formula & symmetry & functional & remark & mean distance from the Sn site to its 7 nearest neighbours [Å] \\
\hline
monoclinic Sn3WO8 & P2, #3 & PBE & - & 2.367 \\
monoclinic HfSnS4 & Pc, #7 & PBEsol & - & 2.763 \\
α-PbO2-type SnO2 & - & PBE & doubtful: the result may have an error that comes from the set-up or the analysis & 2.259 \\